Simulation summary

* α-cristobalite SiO2(101) with 4.9 single silanols per nm², O atom (in ClH3MoO3; bonded to H and Mo; accepting an H bond from O; one of 2 alike) of the adsorbed product of the step O-MoCl2(OH)2* + H2O → O-MoCl(OH)3* + HCl (earlier: MoCl5 binds at O-H and loses Cl as HCl, then H2O replaces the grafted group's Cl with OH, releasing HCl (twice)), coverage 0.61 per nm²: PBEsol ΔSCF on r²SCAN+rVV10 geometries (remark: its lab check passed, but had no case like this; the product may have lower forms) core-level O 1s binding energy (from the vacuum level of the adsorbate-free surface, calibrated to one measured line) 537.37 eV, core-level O 1s binding-energy shift (relative to the substrate's own line) -0.57 eV
* hydroxylated α-Al2O3(0001) termination with 15.3 μ-OH/nm², O atom (bonded to C and Sn; accepting an H bond from O; one of 4 alike) of intact adsorbed Sn(OMe)4, θ = 0.73 nm⁻²: PBEsol ΔSCF on r²SCAN+rVV10 geometries (remark: its lab check passed, but had no case like this) core-level O 1s binding energy (from the vacuum level of the adsorbate-free surface, calibrated to one measured line) 535.80 eV, core-level O 1s binding-energy shift (relative to the substrate's own line) 1.46 eV
* bare a-InGaZnO4 surface, O atom (in ClMoO2; bonded to Mo, and to Ga of the surface) of reacted MoO2Cl2 (split into ClMoO2 (on Ga and O) and Cl (on Zn)), θ = 0.86 nm⁻²: r²SCAN ΔSCF on r²SCAN+rVV10 geometries (remark: its lab check passed, but had no case like this; one small patch, and a learned potential made the glass; other products may be lower) core-level O 1s binding energy (from the vacuum level of the adsorbate-free surface, calibrated to one measured line) 538.05 eV, core-level O 1s binding-energy shift (relative to the substrate's own line) 2.01 eV, initial-state part of the O 1s shift (relative to the substrate's own line) 1.95 eV, final-state (screening) part of the O 1s shift (relative to the substrate's own line) 0.06 eV
* Mo(110)-(2×1) with 0.5 ML of O in threefold hollow sites, O atom (bonded to Mo, and to 2 Mo of the surface) of intact adsorbed MoO2Cl2, θ = 0.89 nm⁻²: r²SCAN ΔSCF on r²SCAN+rVV10 geometries (remark: its lab check passed, but had no case like this; partly dissociated, with a bond stretched by over 18%) core-level O 1s binding energy (from the Fermi level, calibrated to one measured line) 530.67 eV